Simulation summary

Compound & Symmetry & Functional & Remark & Result \\
\hline
Ba3Sn2 & R-3 & r2SCAN+rVV10 & the magnetic order is undecided & largest atomic moment 0.03 μB; magnetisation 0.02 T; size of the spin polarisation at Fermi level 8 % \\
Sr4MoO6 & R-3c & r2SCAN meta-GGA & - & largest atomic moment 1.00 μB; magnetisation 0.00 T; lead of parallel spins over the best other order -17 meV per magnetic atom \\
Gd$_{3}$Pd$_{6}$Ga$_{2}$ intermetallic & Im$\bar{3}$m, #229 & r2SCAN meta-GGA & - & largest atomic moment 7.14 μB; magnetisation 1.23 T; size of the spin polarisation at Fermi level 2 %; lead of parallel spins over the best other order 4 meV per magnetic atom \\
samarium cobalt boride (Sm$_{2}$Co$_{5}$B$_{4}$) & Fmmm, #69 & r2SCAN meta-GGA & 4f moments left out & largest atomic moment 0.72 μB; magnetisation 0.05 T; size of the spin polarisation at Fermi level 47 %; lead of parallel spins over the best other order 19 meV per magnetic atom \\
perovskite SrMoO$_{3}$ & Pm$\bar{3}$m, #221 & r2SCAN meta-GGA & - & largest atomic moment 0.78 μB; magnetisation 0.00 T; size of the spin polarisation at Fermi level 0.00 %; lead of parallel spins over the best other order -95.6 meV per magnetic atom \\
Hg$_{7}$Cd$_{16}$IrSe$_{16}$S$_{8}$ & P1, #1 & r2SCAN+rVV10 & - & largest atomic moment 1.36 μB; magnetisation 0.00 T; lead of parallel spins over the best other order -11 meV per magnetic atom \\
manganese indium germanide (Mn$_{2}$In$_{2}$Ge) & P$\bar{3}$m1, #164 & r2SCAN meta-GGA & - & largest atomic moment 3.68 μB; magnetisation 0.00 T; size of the spin polarisation at Fermi level 0.00 %; lead of parallel spins over the best other order -108 meV per magnetic atom \\
Mn$_{6}$Fe$_{7}$ intermetallic & C2/m, #12 & r2SCAN meta-GGA & - & largest atomic moment 3.37 μB; magnetisation 0.00 T; size of the spin polarisation at Fermi level 0.00 % \\